r2SCAN ΔSCF on r2SCAN+rVV10 geometries run on hydroxylated bixbyite In2O3(111) substrate with 3.4 × 10¹⁴ bridging OH groups/cm², surface In atom (bonded to 5 O; 1.5 Å below the adsorbate-free surface's top heavy atom) beside the adsorbed product of the step O-H* + Si2Cl6 → O-Si(SiCl3)Cl2* + HCl (SiCl3 = trichlorosilyl), adsorption density 0.56 nm⁻² (remark: its lab check passed, but had no case like this; its calibration, in a metal, may not carry over; the product may have lower forms) finished: EB(In 3d5/2) (adsorbate-free surface E_vac = 0, calibrated to one experimental line) = 448.74 eV